Calculated properties

Formula, System, Functional, Diffusion barrier [RT], log₁₀[KH/(mmol g⁻¹ bar⁻¹)]
"LAU-type SiO2 (220 K, 6 bar)", pure krypton gas, VASP (PBE-TS), 8.51, 2.89